Simulation summary

Compound & System & Method & Remark & Isotropic ⁶⁷Zn hyperfine coupling a [MHz] & Axial ⁶⁷Zn hyperfine coupling b (A∥ = a + 2b) [MHz] \\
\hline
B4 zinc(II) oxide & $\mathrm{Ag_{Zn}}$-$\mathrm{Na_{Zn}}$ pair, charge 0, spin 1, about Cs symmetry, nucleus: Zn with 4 O at 1.95 to 2.01 Å, 3.25 Å from the atom with the most spin, mean of 2 alike & r2SCAN on HSE06 geometries & the isotropic part lacks core polarization & -5.82 & -0.82 \\